Simulation summary

At the B3LYP-D4/C-PCM with no outer waters level, [YCl₂(H₂O)₆]⁺ in aqueous solution (dodecahedral, S = 0) shows a bond length from Y to Cl of 2.702 Å, a shortest bond length from Y to water of 2.392 Å and a longest bond length from Y to water of 2.451 Å.